Simulation summary

When a free-standing (101) film of 8 cation layers cut from polar orthorhombic (Pca21) Hf0.5Zr0.5O2 (polar axis c, Hf and Zr in alternate planes, with 1 × (3 O replaced by 2 N) on each face per 37 Å² cell, faces named by its polarization as cut) is calculated with PBEsol on r2SCAN+rVV10 geometries (remark: not checked against measurements; the film left that phase as it relaxed, and what it became depends on the search; the bare film is only metastable), the reaction energy per 3 O replaced by 2 N in the bare film, consuming NH3 and releasing H2O (negative if favorable) is 3.643 eV.

When a slab model of the orthorhombic Pca21 HfO2 (011) surface (free-standing, 12 cation layers) (polar axis [001], coverage of 3 H2O per 37 Å² on each face, with 1 H⁺ per 37 Å² shifted from the positive face to the negative face) is calculated with one-shot HSE06 on r2SCAN+rVV10 orbitals and geometries (remark: not checked against measurements; the bare film is only metastable), the reaction energy per cell of the bare film taking up H2O (negative when exothermic) is -9.029 eV.